Computed values

Crystal & Case & Method & Remark & Computed band centre of the Te p gap band above the VBM [eV] & Computed onset of the Te p impurity band in the band gap, measured from the valence band top [eV] & Computed top of the Te p level in the gap, above the valence band edge [eV] & Occupation of the in-gap Te p state [%] & Te-projected weight of the Te p-derived gap state [%] \\
\hline
cubic diamond (Fd-3m) with 1.56% substitution of C by Te (dopant density 2.8×10²¹ cm⁻³) & periodically repeated neutral impurity with 3m point symmetry, at the pure host's r2SCAN lattice constants, SOC not included & HSE06 on r2SCAN geometries & not checked against measurements; another form is close in energy, and other methods may prefer it & 4.09 & 3.87 & 4.25 & 100 & 37 \\